Computed values

The reaction O-HfBr3* + H2O → O-HfBr2(OH)* + HBr (co-reactant's ligand exchange; following O-H* + HfBr4 → O-HfBr3* + HBr; the grafted Hf is bonded to one O and one OH of the surface) on alpha-cristobalite SiO<sub>2</sub> (101) surface, single silanol coverage 4.9 /nm² (periodic surface cell, 1.63 nm²) was studied in r2SCAN+rVV10 (remark: this method missed its lab check on barriers), where its transition-state energy relative to the adsorbed state equals 1.06 eV, its ΔE‡ measured from the infinitely separated reactants equals 0.03 eV, its reverse activation barrier measured from the adsorbed final state equals 0.04 eV and its effective energy barrier including the desorption step (largest climb from any state to any later state) equals 1.29 eV. Within r2SCAN+rVV10, the reaction Ru(C6H6)(chd) → Ru(C6H6)* + chd (Ru(C6H6)(chd) = (benzene)(1,3-cyclohexadiene)ruthenium) on amorphous HfO<sub>2</sub> with 6.7 OH/nm² (simulation cell cross-section 1.19 nm²) (remark: this method missed its lab check on barriers; a higher saddle may lie on the way; a lower path may exist; a structure isn't fully relaxed; crowded by its periodic images; one patch of a glass that a learned potential made; the saddle covers only part of the step; the saddle may be that of another motion) is found to have a ΔE‡ (from the adsorbed state) of 2.81 eV and a transition-state level, with the zero of energy at the separated reactants of 1.58 eV. Within optB88-vdW//r2SCAN+rVV10, the reaction MoCp2H2 → MoH(C5H5)2* + H* (MoCp2H2 = bis(cyclopentadienyl)dihydridomolybdenum) on bare Mo(110) (1.12 nm² cell) (remark: r2SCAN+rVV10 missed its lab check on barriers; a lower path may exist; the adsorbed molecule has a nearly broken bond; the saddle may be that of another motion) is found to have a ΔE‡ (from the adsorbed state) of 0.29 eV. The reaction GeH3* → GeH* + H2(g) (elimination from an adsorbed fragment; the group's H leaves with one of its own H atoms) at the two atoms of one dimer (Ge-GeH3 and Ge-H) on Si(001)-(2×1) with all other surface sites capped by H (periodic surface cell, 2.36 nm²) was studied in rev-vdW-DF2//r2SCAN+rVV10 (remark: not checked against measurements; a lower path may exist), where its reaction barrier equals 1.70 eV and its reverse activation barrier measured from the adsorbed final state equals 0.56 eV. The reaction Ga(CH3)3(g) → Ga(CH3)2* + CH3* (dissociative adsorption; Ga(CH3)2 goes to the N atom and CH3 to the Ga atom) at two bonded surface atoms (bare Ga and bare N) on clean (10-10) face of GaN in which one indium atom occupies the nearest like surface site sharing no bond with the reaction site (periodic surface cell, 1.32 nm²) was studied in ωB97M-V//r2SCAN+rVV10 (remark: r2SCAN+rVV10 missed its lab check on barriers), where its transition-state energy relative to the adsorbed state equals 0.04 eV, its ΔE‡ measured from the infinitely separated reactants equals -1.74 eV and its activation energy for the back reaction equals 0.89 eV. The reaction EtOH → C2H5O* + H* (by C-H scission; EtOH = ethanol) on bare platinum(111) (simulation cell cross-section 1.07 nm²) was studied in r2SCAN+rVV10 (remark: this method missed its lab check on barriers; its electronic state is in doubt), where its ΔE‡ (from the adsorbed state) equals 0.58 eV and its transition-state level, with the zero of energy at the separated reactants equals -0.25 eV. Within ωB97M-V//r2SCAN+rVV10 with a CCSD(T) cluster correction, the reaction SiH4(g) + Cl* → SiH3* + HCl(g) (exchange with a surface group; the two bonds swap partners) at a surface Si atom that is rebonded to a step on Cl-covered Si(001)-2×1 with rebonded SB steps (4.73 nm² cell) (remark: not checked against measurements) is found to have a transition-state energy relative to the adsorbed state of 2.07 eV, a ΔE‡ measured from the infinitely separated reactants of 1.76 eV, a reverse activation barrier measured from the adsorbed final state of 1.30 eV and an effective energy barrier including the desorption step (largest climb from any state to any later state) of 2.07 eV. Within PBE0-D3(BJ) on r2SCAN+rVV10 geometries, the reaction B-O + HF → B-F + H-O of one molecule with one B-O bond in BSG dielectric containing four boron atoms per 15 silicon atoms (represented by Si<sub>30</sub>B<sub>8</sub>O<sub>72</sub>) (at the bond with the most stable TS found) (remark: barely checked against measurements; the glass is a bond-switching model; probably about 0.2 eV too low, to judge by coupled cluster on molecules) is found to have an E<sub>a</sub> (from the molecule's lowest state next to the bond) of 0.89 eV. Within optB88-vdW//r2SCAN+rVV10, the reaction PhSH → SH* + C6H5* (PhSH = benzenethiol) on bare TiN(100) (1.16 nm² cell) (remark: r2SCAN+rVV10 missed its lab check on barriers) is found to have a ΔE‡ (from the adsorbed state) of 0.74 eV and a transition-state level, with the zero of energy at the separated reactants of -0.44 eV. Within rev-vdW-DF2//r2SCAN+rVV10, the reaction HfCp(NMe2)3 → Hf(C5H5)(NMe2)2* + NMe2* (HfCp(NMe2)3 = (cyclopentadienyl)tris(dimethylamido)hafnium) on bare ruthenium(0001) (simulation cell cross-section 1.01 nm²) (remark: r2SCAN+rVV10 missed its lab check on barriers; crowded by its periodic images) is found to have a ΔE‡ (from the adsorbed state) of 0.94 eV and a transition-state level, with the zero of energy at the separated reactants of -1.78 eV. The reaction Mo(NtBu)2(NMe2)* + H2 → MoH(NtBu)2* + HNMe2 on AlN(0001), with NH2 on three in four of the top Al atoms and NH3 on the rest, carrying the product of N-H* + Mo(NtBu)2(NMe2)2 → N-Mo(NtBu)2(NMe2)* + HNMe2 (1.00 nm² cell) was studied in optB88-vdW//r2SCAN+rVV10 (remark: not checked against measurements; the adsorbed and transition states count from slightly different forms of the surface; the polar slab has an unscreened field; the precursor's own reaction is doubtful; the reference surface relaxed to a lower form), where its ΔE‡ (from the adsorbed state) equals 1.79 eV. The reaction [C5H7O2]* + Hf(OtBu)4 → OtBu* + [C5H7O2]Hf(OtBu)3 (Hf(OtBu)4 = tetrakis(tert-butoxo)hafnium) at a full inhibitor layer of acetylacetone (enol) (bound by Hacac + NH2* → C5H7O2* + NH3; 3.4 per nm²) on amorphous Si<sub>3</sub>N<sub>4</sub> with 4.3 NH<sub>2</sub> and 4.3 NH per 100 Å² of surface (simulation cell cross-section 1.16 nm²) was studied in HSE06-D3(BJ)//r2SCAN+rVV10 (remark: not checked against measurements; crowded by its periodic images; from a constrained structure, not a true saddle; its edge-sharing tetrahedra may be unusually reactive; one patch of a glass that a learned potential made; the slab has a lower form), where its ΔE‡ (from the adsorbed state) equals 7.54 eV. The ligand transfer F* + GaCl3 → Cl* + GaFCl2, which hands Cl to a top Zr atom (originally bonded to 5 F and 3 O) on surface-fluorinated monoclinic ZrO<sub>2</sub>(-111) (F coverage: 18.0 atoms/nm²) (1.33 nm^2 surface supercell) was studied in r2SCAN+rVV10 (remark: this method missed its lab check on barriers; a higher saddle may lie on the way; a lower path may exist; other bonds change too; the barrier may be largely the molecule's release from another site; the starting site has a lower form; the surface is metastable, as it has a lower form), where its ΔE‡ relative to the adsorbed state equals 0.69 eV, its relative energy of the transition state, with the separated reactants as zero equals -0.30 eV, its reverse reaction barrier with the products still adsorbed equals 0.31 eV and its overall activation barrier including product desorption (maximum energy increase from any state to a subsequent one) equals 1.75 eV. Within r2SCAN+rVV10, the reaction Si-OH + NH3 → Si-NH2 + H2O of one molecule with one Si-OH bond in amorphous SiO<sub>2</sub> (OH/Si = 1/6, modeled as Si<sub>36</sub>O<sub>75</sub>H<sub>6</sub>) (at the bond with the most stable TS found) (remark: barely checked against measurements; the glass is a bond-switching model; probably about 0.2 eV too low, to judge by coupled cluster on molecules) is found to have an E<sub>a</sub> (from the molecule's lowest state next to the bond) of 1.17 eV. The reaction BuSH → SBu* + H* (by S-H scission, with the H going to the surface's O; BuSH = butanethiol) on W(110), with half a layer of O in threefold hollows (2×1) (1.13 nm² cell) was studied in rev-vdW-DF2//r2SCAN+rVV10 (remark: r2SCAN+rVV10 missed its lab check on barriers), where its ΔE‡ (from the adsorbed state) equals 0.39 eV and its transition-state level, with the zero of energy at the separated reactants equals -0.84 eV. The reaction Si-O + H2O → Si-OH + H-O of one molecule with one Si-O bond in a-MgSiO<sub>3</sub> (one bond selected for low product energy, r = 1.71 Å, CN(attacked Si) = 4 O, CN(leaving O) = 2 Si + 1 Mg, angles to the bond at the leaving atom 112° and 112°) was studied in r2SCAN+rVV10 (remark: barely checked against measurements; a learned potential made the glass; other bonds change too; probably about 0.2 eV too low, to judge by coupled cluster on molecules; the search is unsure in glasses with a metal; includes the molecule's move from another atom, where it may react more easily), where its E<sub>a</sub> (from the molecule's lowest state next to the bond) equals 2.46 eV.